## In diffusion along the coincidence interface of Cu(111) with Si-terminated 3C-SiC(111), matched at 13:9 surface cells, rotated by 13.9°, SiC strained by -1.4% and -1.4%
r²SCAN results
remark: this method missed its lab check; an idealized interface
energy of the substitutional In above the most stable state of In there: 0.00 eV
energy of the pair of substitutional In and a vacancy on Cu sites above the most stable state of In there: 0.64 eV